Computed values

KTe (P63/mmc) by HSE06 → calculated width of the largest electronic gap close to EF 1.527 eV, calculated electronic gap between occupied and empty levels 1.527 eV
CaAl2O4 (P21/m) by r2SCAN+D3(BJ)-ATM → calculated width of the largest electronic gap close to EF 5.719 eV, calculated electronic gap between occupied and empty levels 5.719 eV